We ran DFT (r2SCAN) on a defect pair of a C substitutional on N and a Si substitutional on Ga in wurtzite GaN and found that its (+1/0) donor level above the valence band is -0.10 eV.
We ran DFT (r2SCAN) on a defect pair of an interstitial F atom and an interstitial H atom in InGaZnO4 (P2/m) (an ordered alloy) and found that its (+1/0) donor level above the valence band is -0.17 eV.
We ran r2SCAN+rVV10 with HSE06 band edges on a F substitutional on O in ZrOTe (P4/nmm) (remark: further charges may be stable) and found that its (+1/0) donor level above the valence band is 1.25 eV and its (+1/0) donor level below the conduction band is 0.04 eV.
We ran hybrid DFT (HSE06) on an O substitutional on Sb in cubic CsK2Sb and found that its (+1/0) donor level above the valence band is 0.96 eV and its (+1/0) donor level below the conduction band is 0.81 eV.
When a defect pair of an Y substitutional on Zr and an Y substitutional on Zr in HfZrO4 (Pc) (an ordered alloy) is calculated with hybrid DFT (HSE06) (remark: the host may rearrange around Y_Zr–Y_Zr(+1)), the (+1/0) donor level above the valence band is 0.59 eV and the (+1/0) donor level below the conduction band is 5.00 eV.
When a Cu vacancy in AgCu2NbSe4 (P-42m) is calculated with r2SCAN+rVV10 with HSE06 band edges, the (0/-1) acceptor level above the valence band is 0.17 eV and the (0/-1) acceptor level below the conduction band is 1.85 eV.
We ran hybrid DFT (HSE06) on an O vacancy in C16H6O8Pb2 (C2/m) (site 8j at 0.12 0.13 0.33) and found that its (+2/+1) double donor level above the valence band is 0.57 eV, its (+2/+1) double donor level below the conduction band is 2.68 eV, its (+1/0) donor level above the valence band is 1.27 eV, its (+1/0) donor level below the conduction band is 1.98 eV, its (0/-1) acceptor level above the valence band is 3.02 eV and its (0/-1) acceptor level below the conduction band is 0.23 eV.
When a N substitutional on Se in β-InSe is calculated with hybrid DFT (HSE06), the (0/-1) acceptor level above the valence band is 0.49 eV and the (0/-1) acceptor level below the conduction band is 0.71 eV.
We ran hybrid DFT (HSE06) on an In vacancy in In3GaO6 (R-3) and found that its (+1/0) donor level above the valence band is 1.28 eV and its (+1/0) donor level below the conduction band is 1.72 eV.
When an interstitial H atom in Be2TeS (I-42d) is calculated with DD-RSH-CAM, the (+1/-1) transition level above the valence band is 1.50 eV and the (+1/-1) transition level below the conduction band is 1.83 eV.
We ran r2SCAN with HSE06 band edges on Ti vacancy in Ruddlesden-Popper Sr2TiO4 (I4/mmm) and found that its (-3/-4) transition level above the valence band is 1.99 eV and its (-3/-4) transition level below the conduction band is 1.53 eV.
When a Ba vacancy in Ba2TiSnO6 (Fm-3m) is calculated with DD-RSH-CAM, the (-1/-2) double acceptor level above the valence band is 1.47 eV and the (-1/-2) double acceptor level below the conduction band is 4.11 eV.
When a Li substitutional on Zn in BaLa2ZnS5 (I4/mcm) is calculated with DD-RSH-CAM, the (+1/-1) transition level above the valence band is 0.49 eV and the (+1/-1) transition level below the conduction band is 2.14 eV.
We ran hybrid DFT (HSE06) on O vacancy in YAG (Y3Al5O12) (Ia-3d) (remark: further charges may be stable) and found that its (+2/+1) double donor level above the valence band is 3.65 eV, its (+2/+1) double donor level below the conduction band is 2.66 eV, its (+1/0) donor level above the valence band is 3.92 eV and its (+1/0) donor level below the conduction band is 2.39 eV.
We ran hybrid DFT (HSE06) on the Pd self-interstitial in CaPdP2O7 (Imma) (remark: further charges may be stable) and found that its (+1/0) donor level above the valence band is 1.01 eV and its (+1/0) donor level below the conduction band is 1.37 eV.
When Y vacancy in YP5 (P21/m) is calculated with r2SCAN with HSE06 band edges (remark: further charges may be stable), the (0/-3) transition level above the valence band is 0.56 eV and the (0/-3) transition level below the conduction band is 0.14 eV.